{"compound": "Ag4 Al1 Au3 Cu1", "space_group": "Cm", "method": "PET-OMat-S (machine-learned potential)", "V/N [Å^3/atom]": 17}
{"compound": "As1 Au1 Bi1", "space_group": "P2_13", "method": "r2SCAN+rVV10", "DOS within ~0.4 eV of E_F [states/eV per atom]": 0.410}
{"compound": "HfW2", "space_group": "P63/mmc", "method": "DFT-PBEsol", "DOS within ~0.4 eV of E_F [states/eV per atom]": 0.524}
{"compound": "Cd3 Mg3 Se5 Te1", "space_group": "P3m1", "system": "iodine on the selenium site (site 5 of 5), site fraction 1/20", "method": "DFT-HSE06", "calculated max. energy gap near E_F [eV]": 1.167, "calculated occupied-unoccupied gap [eV]": 0.000}
{"compound": "As1 Pd1 Zr1", "space_group": "P6_3/mmc", "system": "titanium on the zirconium site (site 1 of 2), site fraction 1/16", "method": "DFT-PBEsol", "remark": "doubtful", "net μ_spin per cell [μB]": 0.336, "largest on-site spin moment [μB]": 0.221}
{"compound": "hafnium tritelluride", "space_group": "P2_1/m", "system": "iodine on the tellurium site (site 1 of 3), site fraction 1/24", "method": "r2SCAN+D3(BJ)", "DOS within ~0.4 eV of E_F [states/eV per atom]": 0.273}
{"compound": "Cl1 Sb1 Se1", "space_group": "R-3m", "system": "germanium on the antimony site, site fraction 1/8", "method": "PET-OMat-S+D3(BJ) (machine-learned potential)", "energy of substitution [eV]": 0.4}
{"compound": "RaPbTeO6", "space_group": "P312", "system": "(11-20) surface, 8.3 Å film", "method": "PET-MAD-S 1.6 (machine-learned potential)", "surface energy γ [J m-2]": 1.1}
{"compound": "Br1 Cl3 Li4", "space_group": "Pm-3m", "system": "neutral lithium vacancy (next to 6 Cl), 32-atom supercell, referenced to the pure elements", "method": "DFT-PBEsol", "formation energy E_f [eV]": 4.7}
{"compound": "Ba1 Cl2 O8", "space_group": "Fddd", "system": "neutral oxygen vacancy (2-fold site), simulation box of 44 atoms", "method": "DFT-PBEsol", "calculated max. energy gap near E_F [eV]": 5.560, "calculated occupied-unoccupied gap [eV]": 5.560}
{"compound": "scandium niobate", "space_group": "Pnc2", "method": "DFT-r2SCAN", "photon energy at which the absorption coefficient reaches 10 μm⁻¹ [eV]": 4.174, "reflectivity R(λ = 589 nm) [%]": 16.47, "RI at 589 nm": 2.366, "k at 589 nm": 0.000, "RI at 193 nm": 2.232, "k at 193 nm": 1.572}
{"compound": "Se6 Sn2 Ta1", "space_group": "R-3", "method": "revTPSS", "DOS within ~0.4 eV of E_F [states/eV per atom]": 0.321}